Calculated properties

ωB97M(2)//PBE0-D3(BJ) predicts that the gas-phase reaction Si(NMe2)(OiPr)3 → Si(OiPr)3 + NMe2 (remark: not checked against measurements) has a BDE at 298 K of 437.7 kJ/mol.

ωB97X-D3(BJ) predicts that the precursor complex in the gas-phase formation of Si(OSiH₃)₃(OOSiCl₂(CH₂CH₂CH₃)) and HCl from SiCl₃(CH₂CH₂CH₃) and Si(OOH)(OSiH₃)₃ (singlet; second reactant: a molecular model of a hydroperoxide; surface modeled: silica) has a H-Cl internuclear distance for the bond formed in going from reactants to products of 2.69 Å and a MBO(H–Cl) for the bond formed during the reaction of 0.03.

r2SCAN+rVV10 gives a C atom (bonded to 3 H and C; 4.0 Å above the adsorbate-free surface's top heavy atom) of intact adsorbed iPrOH on bare NiAl(110) (coverage 1.08 per nm²) a bond distance R(C–H) of 1.09 Å and a bond length d(C-C) of 1.51 Å.

r2SCAN meta-GGA predicts that rhombohedral Al₂O₃ [R-3c] (corundum-type structure, in tension along [10-10], other stresses relaxed) has a strain energy at 10.8% tensile strain of 102.1 meV per atom and a strain energy at 12.5% tensile strain of 126.4 meV per atom.

LAK on r2SCAN geometries gives a Zn atom (bonded to 4 O at 1.93 to 2.35 Å) in amorphous mixed oxide of indium, gallium and zinc in the atomic proportions 1:2:1 (defect-free, quenched sample 1) (remark: such values missed their lab check; a learned potential made the glass) a QCC C_Q for Zn-67 of 38.9 MHz.

B3LYP-D4/C-PCM predicts that the fourth intermediate in the aqueous cleavage of the Si-N bond of Si(NH2)F2-N(SiH3)2 (a cluster model of silicon nitride) by H3PO4 (3 further explicit waters, etchant at 1 mol/L, associative path; at this point: adduct) has a Si–N distance to the leaving group of 1.960 Å.

HSE06 hybrid DFT gives Taᵢ in m-HfO₂ (charge 0, spin 1/2, about C1 symmetry, nucleus: Hf with 7 O at 2.12 to 2.26 Å and 1 Ta at 2.64 Å, 2.64 Å from the atom with the most spin) a Voronoi spin population of the atom of 0.203 electrons, a net s-electron spin within the atom's projector augmented-wave sphere of 0.003 electrons, a net p-electron spin within the atom's projector augmented-wave sphere of 0.006 electrons and an atomic d spin population ρd (PAW sphere) of 0.156 electrons.

r2SCAN+rVV10 gives the etch step (*O)SiF3 + H2S(g) → *OH + SiF3(SH)(g) (H2S breaking the last Si-O back bond; once the site has reacted with 2 HF) on (101)-oriented α-cristobalite SiO₂ with 4.9 single surface silanol groups per square nanometer (1.63 nm² cell) (remark: charges from the smooth valence density) a QTAIM charge of the reacting Si atom in the transition state of 3.20 e, a QTAIM charge of the reacting O atom in the transition state of -1.53 e, a QTAIM charge of the reacting S atom in the transition state of -0.46 e and a QTAIM charge of the reacting H atom in the transition state of 0.52 e.

HSE06 on r2SCAN geometries predicts that a Ga atom (bonded to 4 O; 3.82 Å from the defect) at interstitial H (charge +1; as a hydroxyl; nearest metals Ga at 2.4 Å, Zn at 2.5 Å, In at 2.5 Å, Zn at 2.7 Å and In at 2.7 Å) in amorphous mixed oxide of indium, gallium and zinc in the atomic proportions 4:2:3 (remark: such values missed their lab check; a learned potential made the glass) has a gallium-71 quadrupolar coupling C_Q of 18.0 MHz.

PBEsol ΔSCF on r2SCAN+rVV10 geometries predicts that an F atom (in CHF2; bonded to C; one of 2 alike) of reacted CF2 (turned into CHF2 (with H from the slab, on Si)) on hydrogen-passivated Si(110) surface with one H per outermost Si atom (coverage 0.80 per nm²) (remark: not checked against measurements; other products may be lower) has a F 1s XPS chemical shift referenced to the F atom bonded to C in the free CF₂ molecule of -4.36 eV.

r2SCAN+rVV10 predicts that ZrO₂:Sm (Pca2₁, 6.25% cation-site substitution, 1.56% of O sites vacant for charge balance) (stress-free, one quasi-random Zr30Sm2O63 cell) (remark: not checked against measurements) has a cell parameter a of 5.291 Å, a cell length b of 5.082 Å and a lattice parameter c of 5.118 Å.

RPBE//r2SCAN+rVV10 gives the reaction AsH3(g) → AsH2* + H* (dissociative adsorption) at the two atoms of one dimer (bare Ge and bare Ge) on H/Ge(001)-(2×1), H-covered everywhere but the reaction site (2.56 nm² cell) (remark: not checked against measurements) a ΔE_ads before reaction (negative if bound) of -0.22 eV and a reaction energy relative to the separated reactants of -1.18 eV.

B3LYP-D4/C-PCM with no outer waters gives [FeCl(H₂O)₅]⁺ in aqueous solution (octahedral, quintet) a r(Fe–Cl) of 2.354 Å, a shortest Fe–OH2 bond length of 2.181 Å and a longest Fe–OH2 bond length of 2.215 Å.

r2SCAN meta-GGA predicts that an In atom (neighbours O at 2.08, 2.12, 2.14, 2.16 and 2.20 Å; nearest metal Zn at 3.10 Å; 2.26 Å from the defect) at an O vacancy (charge +1; the missing O was bonded to 1 In, 1 Ga and 1 Zn; nearest metals Ga at 1.6 Å, Zn at 1.7 Å, In at 2.3 Å, Zn at 3.4 Å and In at 3.5 Å) in amorphous mixed oxide of indium, gallium and zinc in the atomic proportions 5:1:3 (remark: a learned potential made the glass; it may ionize in a larger cell; this form is never the stable one in HSE06) has a s-channel spin population in the atom's projector augmented-wave sphere of -0.001 electrons, an α minus β p-electron population in the atom's PAW sphere of -0.001 electrons and a nd↑ − nd↓ in the atom's PAW sphere of 0.002 electrons.

B2GP-PLYP-D3(BJ)//ωB97X-D3(BJ) predicts that the gas-phase dissociative ionization e⁻ + GeH2Me → GeH2⁺ (as loosely held pieces) + CH3 + 2 e⁻ (remark: not checked against measurements) has a thermodynamic threshold energy at 0 K of 10.90 eV.

r2SCAN+rVV10 on rescaled rev-vdW-DF2 geometries predicts that atomic hydrogen incorporated interstitially just below the Si-terminated (011) facet of IrSi (axes b < a < c, the most weakly bound atom of an adsorbed layer of 10.2 H atoms/nm² (8 per cell), with the others left on the surface, most stable site up to 2.15 Å deep) (remark: the same calculation in rev-vdW-DF2 missed its lab check on pure metals) has an energy difference ΔE with respect to H at the surface adsorption site of 1.48 eV.